DFT results

bare Al(111), reaction InMe3 → InMe2* + Me* (dissociative adsorption), 1.10 nm² cell | r²SCAN+rVV10 | transition-state interatomic distance of the In–C bond broken in the reaction: 2.29 Å | lower bound on the imaginary mode frequency at the first-order saddle point: 122 1/cm